Simulation summary

YNi₅ intermetallic (space group #191); DFT (r2SCAN); absorption cross section per unit volume of a small sphere in water from 400 to 700 nm: 16 μm²/μm³; absorption cross section per unit volume of a small sphere in water from 700 to 1350 nm: 4.2 μm²/μm³
Sr₂Ag₆ZnIn intermetallic (space group #12); DFT (r2SCAN); absorption cross section per unit volume of a small sphere in water from 400 to 700 nm: 34 μm²/μm³; absorption cross section per unit volume of a small sphere in water from 700 to 1350 nm: 4.0 μm²/μm³
CaYPdPt intermetallic (space group #38); DFT (r2SCAN); absorption cross section per unit volume of a small sphere in water from 400 to 700 nm: 18 μm²/μm³; absorption cross section per unit volume of a small sphere in water from 700 to 1350 nm: 6.4 μm²/μm³
lanthanum hafnium gold arsenide (LaHfAuAs₃) (space group #11); DFT (r2SCAN); absorption cross section per unit volume of a small sphere in water from 400 to 700 nm: 12 μm²/μm³; absorption cross section per unit volume of a small sphere in water from 700 to 1350 nm: 6.8 μm²/μm³
PaTc₂Ga intermetallic (space group #123); DFT (r2SCAN); absorption cross section per unit volume of a small sphere in water from 400 to 700 nm: 9.5 μm²/μm³; absorption cross section per unit volume of a small sphere in water from 700 to 1350 nm: 5.4 μm²/μm³
YPd15In4 (space group P4/mmm); DFT (r2SCAN); absorption cross section per unit volume of a small sphere in water from 400 to 700 nm: 16 μm²/μm³; absorption cross section per unit volume of a small sphere in water from 700 to 1350 nm: 5.2 μm²/μm³
VMnFeSi (space group F-43m); DFT (r2SCAN); absorption cross section per unit volume of a small sphere in water from 400 to 700 nm: 4.8 μm²/μm³; absorption cross section per unit volume of a small sphere in water from 700 to 1350 nm: 0.70 μm²/μm³
La₄GePS₂ (space group #10); r2SCAN+rVV10; absorption cross section per unit volume of a small sphere in water from 400 to 700 nm: 13 μm²/μm³; absorption cross section per unit volume of a small sphere in water from 700 to 1350 nm: 9.1 μm²/μm³
HfTiW₄ intermetallic (space group #216); DFT (r2SCAN); absorption cross section per unit volume of a small sphere in water from 400 to 700 nm: 9.8 μm²/μm³; absorption cross section per unit volume of a small sphere in water from 700 to 1350 nm: 3.1 μm²/μm³
BaScPd₂ intermetallic (space group #123); DFT (r2SCAN); absorption cross section per unit volume of a small sphere in water from 400 to 700 nm: 25 μm²/μm³; absorption cross section per unit volume of a small sphere in water from 700 to 1350 nm: 6.4 μm²/μm³
manganese iron nitride (MnFeN₂) (space group #160); DFT (r2SCAN); absorption cross section per unit volume of a small sphere in water from 400 to 700 nm: 17 μm²/μm³; absorption cross section per unit volume of a small sphere in water from 700 to 1350 nm: 6.5 μm²/μm³
palladium gold antimonide (Pd₂AuSb) (space group #225); DFT (r2SCAN); absorption cross section per unit volume of a small sphere in water from 400 to 700 nm: 18 μm²/μm³; absorption cross section per unit volume of a small sphere in water from 700 to 1350 nm: 7.3 μm²/μm³
calcium palladium aluminum germanide (Ca₃PdAl₃Ge₂) (space group #189); DFT (r2SCAN); absorption cross section per unit volume of a small sphere in water from 400 to 700 nm: 15 μm²/μm³; absorption cross section per unit volume of a small sphere in water from 700 to 1350 nm: 4.8 μm²/μm³
Hf₆AuAl₂ intermetallic (space group #189); DFT (r2SCAN); absorption cross section per unit volume of a small sphere in water from 400 to 700 nm: 13 μm²/μm³; absorption cross section per unit volume of a small sphere in water from 700 to 1350 nm: 5.4 μm²/μm³
lanthanum rhodium boride (LaRh₄B₄) (space group #86); DFT (r2SCAN); absorption cross section per unit volume of a small sphere in water from 400 to 700 nm: 13 μm²/μm³; absorption cross section per unit volume of a small sphere in water from 700 to 1350 nm: 4.8 μm²/μm³
barium calcium magnesium silicide (BaCaMg₂Si₂) (space group #164); DFT (r2SCAN); absorption cross section per unit volume of a small sphere in water from 400 to 700 nm: 12 μm²/μm³; absorption cross section per unit volume of a small sphere in water from 700 to 1350 nm: 2.6 μm²/μm³